First-principles data

| crystal | space group | case | functional | remark | excess energy per unit surface area vs. the bulk and free H2 molecules [J/m^2] |
|---|---|---|---|---|---|
| SnSi2Ge3(11-20) surface | P3m1 | 8.1 Å film, hydrogen-capped | SevenNet-l3i5 (machine-learned potential) | - | 0.378 |
| wurtzite SiGe(10-10) surface | P63mc | 6.8 Å film, hydrogen-capped | PET-MAD-S 1.6 (machine-learned potential) | - | 0.275 |
| germanium(111) surface | - | 16.4 Å film, hydrogen-capped | DFT-PBE | - | 0.311 |
| 4H-SiC | P63mc | (10-10) surface, 5.4 Å film, hydrogen-capped | WC | doubtful: it includes the strain energy of another functional's geometry | -0.044 |
| SnGe(11-20) surface | P63mc | 8.6 Å film, hydrogen-capped | PBE+D3(BJ) | doubtful: it includes the strain energy of another functional's geometry | 0.562 |
| diamond (carbon) | - | (111) facet, 10.3 Å film, hydrogen-capped | r²SCAN+D4 | doubtful: it includes the strain energy of another functional's geometry | -0.796 |
| Si2GeSn(11-20) surface | P3m1 | 8.1 Å film, hydrogen-capped | DFT (r2SCAN) | - | 0.187 |
| elemental silicon(111) surface | - | 15.8 Å film, hydrogen-capped | PET-OMat-S (machine-learned potential) | - | 0.062 |